Crystal  Space group  System  Theory  Remark  Result
amorphous In-Zn oxide (In:Zn = 5:1)  -  In atom (bonded to 5 O; to 6 O without the defect; 3.43 Å from the defect) at an O vacancy (charge +2; the missing O was bonded to 4 In; nearest metals In at 2.3 Å, In at 2.7 Å, In at 2.7 Å, In at 2.8 Å and In at 3.4 Å)  HSE06 on r2SCAN geometries  such values missed their lab check, which had only other elements; a learned potential made the glass; the sign means little, as η is near 1  ¹¹⁵In nuclear quadrupole coupling constant (C_Q) 269 MHz
monoclinic ZrO$_2$  -  Ti on the Zr site, N↑ − N↓ equivalent to 1 μB at q = +1 and 0 μB at q = 0  HISS  the same atoms are lower as another defect  offset ΔQ of the potential energy curve minima for charge states +1 and 0 2.81 amu^½ Å; ΔR$_{max}$ between charge states +1 and 0 0.27 Å
Ge-Ge bond oxidation of GeH$_2$(OH)-GeH$_3$ (germanium cluster model) by H$_2$O$_2$ with NH$_3$ in aqueous solution  -  concerted oxidation pathway, 3 extra explicit waters, 1 mol L⁻¹ pre-associated etchant  ωB97M-V/SMD//B3LYP-D4  this method missed its lab check  ΔG of the reactant complex vs. separated reactants (25 °C) 19.7 kJ/mol; relative Gibbs energy of the TS referenced to separated reactants (2 Ge-O bonds formed, Ge-Ge bond broken, O-O bond broken, H transferred, 25 °C) 114.0 kJ/mol; ΔG of the product complex vs. separated reactants (25 °C) -351.0 kJ/mol
Q³ α-cristobalite SiO$_2$(101) surface (4.9 SiOH nm⁻²)  -  band of the torsion of SeH bonded to Hf (one mode per cell) at the reacting site after the step O-HfCl3* + H2Se → O-HfCl2(SeH)* + HCl (earlier: HfCl4 binds at O-H and loses Cl as HCl), cell area 1.6 nm²  DFT (PBEsol)  not checked against measurements; the product may have lower forms; less sure, as it couples to atoms that were held  integrated IR absorption intensity per cell, polarised along the surface normal 0.1 km/mol
isolated Ti atom adsorbed at the B-type ledge of Pt(111) (triangular microfacet geometry)  -  -  DFT (PBEsol)  the adatom is metastable, as it's lower once it enters or rearranges the surface  distance to the closest Pt atom at the foot of the step 2.44 Å; Bader atomic charge at the step foot 1.45 e; Hirshfeld local magnetic moment magnitude at the bottom of the step 0.00 μ_B
shorted FeCAP made of (001)-oriented Pca21 Hf$_{0.5}$Zr$_{0.5}$O$_2$ and (100)-oriented, oxygen-terminated IrO$_2$ electrodes  -  8 cation planes thick, ordered alloy, rutile IrO2 strained to fit the film, abrupt single-domain model, polarization counted from cubic fluorite, with 1/2 O added and 1/2 H added for each outermost cation at its top interface, polarized away from the top interface  r2SCAN+rVV10  the same calculation in HSE06 missed its lab check  Schottky barrier for electrons Φ$_{Bn}$ (P away from the contact) 3.83 eV; electron barrier height for polarization directed toward the interface 1.65 eV; hole barrier height for polarization directed away from the interface 0.79 eV; φ$_{Bp}$ at the interface where P points from the film into the electrode 2.97 eV
amorphous 1:2:1 indium-gallium-zinc oxide  -  O atom (bonded to 1 In, 1 Ga and 1 Zn; 3.59 Å from the defect) at an O vacancy (charge +2; the missing O was bonded to 2 In, 1 Ga and 1 Zn; nearest metals Ga at 2.1 Å, In at 2.3 Å, Zn at 2.6 Å, In at 3.1 Å and Zn at 3.3 Å)  HSE06 on r2SCAN geometries  such values missed their lab check; a learned potential made the glass  ¹⁷O QCC (C_Q) 5.54 MHz
dimerized Si$_{0.5}$Ge$_{0.5}$(100) with OH at the Si end and H at the Ge end of each dimer, on alternating sides of the row  -  etch step (*Ge)2(*GeH)Si(OH) + HF(g) + H2O(g) → (*Ge)2SiF(OH) + *GeH2 + H2O(g) (HF breaking the Si-Ge dimer bond, with H2O as the proton's relay), central Si with r(Si–O) = 1.66 Å and r(Si–Ge) = 2.39, 2.39, 2.46 Å before reaction, scissile bond 2.46 Å, A$_{cell}$ = 1.22 nm²  transition-state theory on r2SCAN+rVV10  this method missed its lab check on barriers; one random arrangement of the alloy  decadic logarithm of the barrier-crossing rate constant in s⁻¹ from the adsorbed state at 25 °C -3.0; decadic logarithm of the barrier-crossing rate constant in s⁻¹ from the adsorbed state at 250 °C 2.7; decadic logarithm of the barrier-crossing rate constant in s⁻¹ from the adsorbed state at 600 °C 5.6
a-GaZnO (Ga:Zn = 1:2)  -  Ga atom (neighbours O at 1.83, 1.84 and 1.87 Å; H at 1.62 Å; nearest metal Zn at 2.78 Å; 1.62 Å from the defect) at an O vacancy with one H 2.1 Å away (charge +1; as H on metal; the missing O was bonded to 3 Ga; the metals nearest to the vacant site are Ga at 1.9 Å, Ga at 2.2 Å, Ga at 2.4 Å, Zn at 2.6 Å and Zn at 2.7 Å)  HSE06 ΔSCF on r2SCAN geometries  not checked against measurements; a learned potential made the glass; without the cell's charged background, about 0.2 eV higher per unit of positive charge  XPS chemical shift ΔE$_b$ of the Ga 2p level relative to its mean in the defect-free film 0.18 eV
wet-etch reaction in which liquid water breaks the Si-Si bond of silicon modeled as a SiH$_2$(SiH$_3$)-SiH$_3$ cluster  -  1 additional explicit water molecule(s), neat water, direct mechanism without adduct  ωB97M-V/SMD//B3LYP-D4  this method missed its lab check  ΔE‡_elec(gas) contribution to ΔG‡ (25 °C) 160.5 kJ/mol; implicit solvation contribution to the free energy barrier at 25 °C -39.6 kJ/mol; zero-point energy contribution to the Gibbs free energy of activation at 25 °C 1.4 kJ/mol; thermal enthalpy term in the activation free energy at 25 °C -2.7 kJ/mol; entropy term (-TΔS) of the free energy barrier at 25 °C 38.8 kJ/mol
reaction Rh(acac)(cod)* → Rh(acac)* + cod* on Rh(211) precovered with 7.3 CO per nm²  -  1.78 nm² cell, acac: acetylacetonate, cod: 1,5-cyclooctadiene  harmonic transition-state theory on RPBE//rev-vdW-DF2  DFT didn't follow the whole path; may be too fast, as any rise to the separated fragments isn't counted; the reactant is unbound in this method, so this means little  lg(k$_{fwd}$/s⁻¹) at 200 °C -25.1; lg(k$_{fwd}$/s⁻¹) at 300 °C -18.5; lg(k$_{fwd}$/s⁻¹) at 400 °C -13.8
cubic GaSb  F$\bar{4}$3m  PKA on the Sb sublattice, struck atom bonded to 4 Ga, 13.1 eV transferred, single event, 144 atoms per cell, 0 K, initial momentum along [1 0.08 0.09], 55° off the direction to a bonded atom, Ga lying 4.8 Å downrange at a lateral offset of 1.6 Å  PBEsol on r2SCAN geometries  not checked against measurements  trajectory maximum of E$_{pot}$ − E$_{pot}$(perfect crystal) 9.31 eV
gas-phase reaction Ru(cyclo[CHCHCHCHN])(EtCp) + Si(O)(OSiH3)3 → Ru(cyclo[C(CHCH3)CHCHCHCH])(cyclo[CHCHCHCHN]) + Si(OH)(OSiH3)3  -  second reactant: a molecular model of a non-bridging oxygen, which is an Si-O radical; surface modeled: silica  ωB97X-D3(BJ)  -  partial atomic charge (Hirshfeld) on Ru in product 1 0.31 e; length of the newly formed O–H bond in the second product 0.96 Å; second-product Mayer bond order for the newly created O–H bond 0.93; Hirshfeld (stockholder) charge on the reaction-centre O of the second product -0.31 e
bare Ir(111) surface  -  ordered monolayer of the phosphonic acid C11H25O3P (R-PO(OH)2 → RPO3H* + ½ H2, R = undecyl), grafting density 5.24 molecules/nm², 1 per simulation cell  rev-vdW-DF2  this kind of calculation missed its lab check  molecular layer thickness, taken as the vertical distance from the uncoated surface's top atom to the layer's top atom, H not counted 15.8 Å
bare TiN(100)  -  C atom (in C6H5CoO; bonded to O and Co, and to Ti of the surface) of the adsorbed product of the step CoCp(CO)2 → Co(C5H5)(CO)* + CO*, coverage 0.86 per nm²  r2SCAN ΔSCF on r2SCAN+rVV10 geometries  its lab check passed, but had no case like this; the product may have lower forms  BE(C 1s) relative to the Fermi edge with single-line experimental calibration 285.46 eV
clean AlN(10$\bar{1}$0)  -  band of the C-H stretch of CH3 bonded to N (the 6th highest in wavenumber of 6 such; one mode per cell) at the reacting site after the step Hf(NMe2)4 → Hf(NMe2)3* + NMe2*, cell area 0.9 nm²  DFT (PBEsol)  not checked against measurements; the product may have lower forms; rough, from few k-points  in-plane infrared intensity I$_x$ + I$_y$ per cell 1100 km/mol
amorphous In-Ga oxide (In:Ga = 1:5)  -  O atom (bonded to 3 Ga; 2.26 Å from the defect) at an O vacancy with one H 4.1 Å away (charge +1; as H on metal; the missing O was bonded to 3 Ga; the metals nearest to the vacant site are Ga at 2.2 Å, Ga at 2.6 Å, Ga at 2.9 Å, Ga at 3.1 Å and Ga at 3.1 Å)  DFT (r2SCAN)  not checked against measurements; a learned potential made the glass; without the cell's charged background, about 0.2 eV higher per unit of positive charge; with the core hole its sign may differ  initial-state O 1s binding energy relative to the average for oxygen in the defect-free film 0.11 eV; initial-state chemical shift of the O 1s XPS binding energy from the same atom's defect-free value -0.60 eV
GaN(0001), with OH on three in four of the top Ga atoms and H2O on the rest, after adsorbing 5.7 HF per nm²  -  removal of one surface atom as NH3(g), 1.05 nm² cell  HSE06//r2SCAN+rVV10  not checked against measurements; a rebuilt layer, which a real surface needn't reach; an upper bound; the polar slab has an unscreened field; the starting surface has a lower form  energy cost of removal at the easiest site found, with any ligands abstracted from the surface 1.14 eV
extra Be atom in porous organosilicate dielectric (SiCOH) with 2 CH3 : 3 Si  -  E$_F$ = E$_{CBM}$ − E$_g$/2  DD-PBE0 on r2SCAN geometries  not checked against measurements; the glass is a bond-switching model; no lower charge was tried  most stable charge state 2 e
cubic ZnS (F-43m) doped with Br on 3.12% of the S sites (8.0×10²⁰ cm⁻³)  -  periodically repeated neutral dopants, lattice constants fixed at the undoped r2SCAN values, no SOC  DFT (r2SCAN)  the same calculation in HSE06 missed its lab check; the sampled k-points may miss some valleys  m*$_e$,opt 0.458 m₀; unscreened plasma frequency 1.55 eV
cubic CoSi$_2$  Fm$\bar{3}$m  Pd on the Co site  RPBE on r2SCAN geometries  not checked against measurements  heat of solution of palladium (references: bulk Pd and bulk Co) 0.61 eV
a-InZnO (In:Zn = 1:3)  -  O atom (neighbours Zn at 1.90 Å (which has 4 O), Zn at 2.02 Å (4 O), Zn at 2.04 Å (4 O), In at 2.07 Å (5 O); 2.38 Å from the defect) at an O vacancy (charge +2; the missing O was bonded to 2 In and 2 Zn; nearest metals Zn at 2.3 Å, Zn at 2.4 Å, In at 2.5 Å, In at 2.6 Å and Zn at 2.9 Å), 1 eV broadening applied, energy calibrant: measured ZnO peak  r2SCAN with half a core hole  not checked against measurements; a learned potential made the glass  O K-edge XAS peak cross-section (1st of 2 peaks) 0.85 Mb; O K-edge XAS peak cross-section (peak 2 of 2) 1.12 Mb
Si(110) with a single hydrogen atom chemisorbed on each first-layer silicon atom  -  etch step (*Si)(*SiH)2SiH + H2O2(g) → (*Si)(*SiH)SiH(OH) + *SiH(OH) (H2O2 breaking the Si-Si chain bond), 1.25 nm² surface cell  r2SCAN+rVV10  -  shorter formed Si–O bond length, final state 1.65 Å; longer new Si-O bond, product-state length 1.67 Å
2L CdBr$_2$ with parallel AbC BcA stacking  -  sites labeled bottom to top, uppercase for anions and lowercase for cations  rev-vdW-DF2  not checked against measurements; sensitive to the choice of valence shells  bilayer energy minus that of the AbC AbC stacking sequence 2.29 meV per unit cell; interlayer spacing d (between the facing atomic planes) 3.180 Å
Ga$_2$O$_3$ (amorphous)  -  Ga atom (bonded to 4 O; 3.45 Å from the defect) at an O vacancy holding two H (charge 0; as two H on metals; the missing O was bonded to 3 Ga; nearest metals Ga at 1.7 Å, Ga at 2.1 Å, Ga at 2.9 Å, Ga at 3.2 Å and Ga at 3.5 Å)  HSE06 on r2SCAN geometries  such values missed their lab check; a learned potential made the glass  ⁷¹Ga quadrupolar coupling constant C_Q 21.1 MHz
Hf in place of one Si atom 0.7 Å below the Si/Ti-terminated TiSi(210) surface  -  axes b < c < a  r2SCAN+rVV10 on rescaled rev-vdW-DF2 geometries  the same calculation in rev-vdW-DF2 missed its lab check on pure metals  E$_f$(Hf_Si) with respect to solid Hf and Si 3.08 eV; E$_{segr}$ from a like site at 5.0 Å depth to this site (negative if exothermic) -0.61 eV
MoOBr adsorbed on Mo/Si-terminated tetragonal MoSi2(110)  -  -  rev-vdW-DF2  this method missed its lab check on binding energies  adsorption Gibbs free energy ΔG$_{ads}$(T, p) at T = 200 °C and p = 10 Pa, harmonic approximation -4.03 eV; adsorption Gibbs free energy ΔG$_{ads}$(T, p) at T = 300 °C and p = 10 Pa, harmonic approximation -3.73 eV; adsorption Gibbs free energy ΔG$_{ads}$(T, p) at T = 400 °C and p = 10 Pa, harmonic approximation -3.44 eV
a-InGaO (In:Ga = 1:2)  -  Ga atom (bonded to 4 O; 3.87 Å from the defect) at interstitial H (charge -1; as a hydroxyl; nearest metals Ga at 2.4 Å, In at 2.8 Å, Ga at 2.9 Å, Ga at 3.1 Å and Ga at 3.4 Å)  DFT (r2SCAN)  not checked against measurements; a learned potential made the glass; metals trap two of the electrons, and in HSE06 such forms are almost never as stable as charge +1; without the cell's charged background, about 0.2 eV higher per unit of positive charge; with the core hole its sign may differ  initial-state Ga 1s binding energy relative to the average for gallium in the defect-free film 0.29 eV; initial-state chemical shift of the Ga 1s XPS binding energy from the same atom's defect-free value 0.14 eV
adsorbed AlH(CH$_3$)I → adsorbed Al(CH$_3$)I + adsorbed H on η2-CuAl(001) with Al/Cu termination, lattice axes labelled so that b < c < a  -  -  rev-vdW-DF2  this method missed its lab check; no saddle was found on the path  proposed-path barrier height above the adsorbed initial state 0.56 eV; maximum energy along the proposed reaction path, relative to the gas-phase reactant -1.63 eV
Ni(CH2CHCH2)Cp adsorbed on Si-terminated NiSi2(111) precovered with 7.8 Cl per nm²  -  surface cell area 1.15 nm²  rev-vdW-DF2  this method missed its lab check on clean surfaces  formation energy relative to gaseous Ni(CH2CHCH2)Cp -0.66 eV
amorphous 3:1:1 indium-gallium-zinc oxide  -  O atom (neighbours Zn at 2.06 Å (which has 4 O), In at 2.14 Å (6 O), In at 2.20 Å (5 O), In at 2.22 Å (5 O); 2.68 Å from the defect) at an O vacancy (charge +2; the missing O was bonded to 2 In and 2 Zn; nearest metals Zn at 2.2 Å, In at 2.5 Å, Zn at 2.6 Å, In at 2.7 Å and Zn at 3.6 Å)  HSE06 ΔSCF on r2SCAN geometries  not checked against measurements; a learned potential made the glass; without the cell's charged background, about 0.2 eV higher per unit of positive charge  XPS chemical shift ΔE$_b$ of the O 1s level relative to its mean in the defect-free film 0.55 eV
aqueous species GeF$_2$(OH)⁻  -  trigonal pyramidal, S = 0  B3LYP-D4/C-PCM with 12 explicit outer waters  -  average first-shell Ge–F distance 1.899 Å; ⟨r(Ge–O$_{OH}$)⟩ 1.889 Å; number of hydrogen bonds accepted from the solute by outer-shell water molecules 1; number of solute–outer water hydrogen bonds with the solute as acceptor 4